Calculated properties

At the r²SCAN level, monoclinic Mg8PdBi2 (space group C2/m, No. 12) shows a ħω_p of 3.70 eV, a root mean square (RMS) electron velocity on the Fermi surface of 7.12 ×10⁵ m/s, a product of electrical resistivity ρ and carrier mean free path λ of 26.9 ×10⁻¹⁶ Ω m², a smallest principal plasma frequency of 2.51 eV, an ωp,max of 4.21 eV and a ρλ along the most favorable axis of 20.9 ×10⁻¹⁶ Ω m².

According to r²SCAN, rhombohedral Mg3In2 (space group R-3m, No. 166) has a real part of the relative permittivity at 633 nm of -29 and an imaginary part of the dielectric constant at a wavelength of 633 nm of 18.

At the r²SCAN level, Na6O(SeO4)2 (space group Fm-3m) shows an E_hull of 14 meV per atom, a cohesion energy of 3.65 eV/atom and a volumetric mass density of 3.02 g/cc.

According to r²SCAN, orthorhombic La3RhZn (space group Fmmm, No. 69) has a shear modulus of elasticity of 8.9 GPa, an E of 25.3 GPa, a lateral contraction ratio ν of 0.42, a volumetric mass density of 7.29 g/cc, an inverse volume compressibility of 50.1 GPa and an AU of 4.2.

At the r²SCAN level, tetragonal PrAsSe (space group P4/nmm, No. 129) shows a wavelength at the reflectance minimum of 490 nm and a dip reflectance of 19 %.

According to r²SCAN, tetragonal PrZn2Al2 (space group I4/mmm, No. 139) has a principal component of the electric field gradient at the zinc site of 0.05 ×10²¹ V/m², an EFG asymmetry parameter η at the Zn site of 0.00, a magnitude of the Zn quadrupole coupling constant of 0.140 MHz, a highest Zn NQR frequency of 0.042 MHz, a principal component of the electric field gradient at the aluminum site of -1.68 ×10²¹ V/m² and an EFG asymmetry parameter η at the Al site of 0.00.

According to r2SCAN+rVV10, CaHAt2 (space group P-1) has a conduction-band effective mass of 0.96 m₀.

At the r²SCAN level, tetragonal Zr2Pd9Sn (space group P4/mmm, No. 123) shows a mean net atomic charge of Zr from Bader analysis of 1.81 e, a mean net atomic charge of Pd from Bader analysis of -0.49 e and a mean net atomic charge of Sn from Bader analysis of 0.81 e.

At the r²SCAN level, Au2Zn4Sn (space group P42/mnm) shows an imaginary dielectric function ε2 (interband only) at 0.5 eV of 155, an imaginary dielectric function ε2 (interband only) at 0.75 eV of 128, an imaginary dielectric function ε2 (interband only) at 1 eV of 72, an imaginary dielectric function ε2 (interband only) at 1.25 eV of 45, an imaginary dielectric function ε2 (interband only) at 1.5 eV of 37 and an imaginary dielectric function ε2 (interband only) at 2 eV of 22.

At the r²SCAN level, tetragonal Ca2Pt4ZnSb3 (space group P-4m2, No. 115) shows a mean net atomic charge of Ca from Bader analysis of 1.47 e, a mean net atomic charge of Pt from Bader analysis of -1.12 e, a mean net atomic charge of Zn from Bader analysis of 0.44 e and a mean net atomic charge of Sb from Bader analysis of 0.36 e.

According to r²SCAN, triclinic Pd4Cu5Si (space group P-1, No. 2) has a ħω_p of 5.26 eV, a root mean square (RMS) electron velocity on the Fermi surface of 7.26 ×10⁵ m/s, a product of electrical resistivity ρ and carrier mean free path λ of 13.6 ×10⁻¹⁶ Ω m², a smallest principal plasma frequency of 4.21 eV, an ωp,max of 6.34 eV and a ρλ along the most favorable axis of 9.66 ×10⁻¹⁶ Ω m².

At the r2SCAN with spin–orbit coupling level, monoclinic C3H14F2N2O13S2U2 (space group P21, No. 4) shows a hole-band spin splitting of 18 meV, a valence-band linear Rashba/Dresselhaus spin-splitting coefficient of 0.09 eV Å, a conduction-band spin splitting of 15 meV and a spin-splitting coefficient α for conduction electrons of 0.10 eV Å.

At the r²SCAN level, Fe2Ni (space group Pnma) shows a μ_0M_s of 2.14 T and a DOS spin polarization at EF of -57 %.

According to r²SCAN, orthorhombic Y5As4Se (space group Immm, No. 71) has a formation energy per atom of -1.91 eV/atom.

According to r2SCAN+U shifted to the HSE06 gap, Cu2CoGaO4 (space group P-3m1) has an ordinary refractive index at 589 nm of 2.78 and a refractive index at 589 nm for light polarized along c of 2.48.

At the r2SCAN+U level, NaMoF4 (space group P21/c) shows a shortest Mo–F bond length of 2.01 Å and a shortest Na–F bond length of 2.22 Å.

According to r²SCAN, tetragonal Ca5Ge2Si (space group I4/mcm, No. 140) has a Ge 4s electron count per atom (filled states) of 1.6, a centre of gravity of the occupied Ge 4s states with respect to the Fermi energy of -7.74 eV, a Ge 4p electron count per atom (filled states) of 4.1, a centre of gravity of the occupied Ge 4p states with respect to the Fermi energy of -1.45 eV, a Si 3p electron count per atom (filled states) of 4.3 and a centre of gravity of the occupied Si 3p states with respect to the Fermi energy of -1.13 eV.

According to r²SCAN, tetragonal ScZrCo2 (space group P4/mmm, No. 123) has a principal component of the electric field gradient at the scandium site of -0.41 ×10²¹ V/m², an EFG asymmetry parameter η at the Sc site of 0.00, a magnitude of the Sc quadrupole coupling constant of 2.18 MHz, a highest Sc NQR frequency of 0.466 MHz, a principal component of the electric field gradient at the zirconium site of 0.67 ×10²¹ V/m² and an EFG asymmetry parameter η at the Zr site of 0.00.

According to r2SCAN shifted to the HSE06 gap, LiBaEuO3 (space group Cmcm) has a n∞ of 1.86, a high-frequency relative permittivity of 3.47, a refractive index n (λ = 589 nm) of 1.90, a long-wavelength birefringence of 0.071, a Δn at 589 nm of 0.083 and an Abbe's number of 32.

At the r2SCAN+rVV10 level, rhombohedral SrLaSbTe (space group R3m, No. 160) shows a principal component of the electric field gradient at the strontium site of -0.21 ×10²¹ V/m², an EFG asymmetry parameter η at the Sr site of 0.00, a magnitude of the Sr quadrupole coupling constant of 1.58 MHz, a highest Sr NQR frequency of 0.264 MHz, a principal component of the electric field gradient at the lanthanum site of 1.42 ×10²¹ V/m² and an EFG asymmetry parameter η at the La site of 0.00.

At the HSE level, monoclinic RbCuCl4 (space group C2/c, No. 15) shows a calculated band-gap energy of 1.85 eV.

At the r²SCAN level, tetragonal ordered Ba0.5Sr0.5Zn (space group P4/mmm, No. 123) shows an average volume per atom of 31.5 Å^3/atom.

At the r²SCAN level, rhombohedral K7SrLu2B15O30 (space group R32, No. 155) shows a basal-plane hole effective mass of 4.5 m₀ and a hole effective mass along [001] of 4.2 m₀.

At the HSE level, triclinic Rb4CuSi2O7 (space group P-1, No. 2) shows a calculated smallest direct gap of 3.83 eV.